Simulation summary

[PBEsol on r2SCAN+rVV10 geometries] (001)-oriented polar orthorhombic Hf₀.₅Zr₀.₅O₂ (space group Pca2_1) between short-circuited (110)-oriented tungsten electrodes, sharp-interface monodomain model, 8 cation planes, ordered alloy supercell, W (bcc, Im-3m) strained to the film's in-plane cell, cubic fluorite reference for P (remark: not checked against measurements): out-of-plane electric field in the film (negative if it opposes the polarization) = 2.5 MV/cm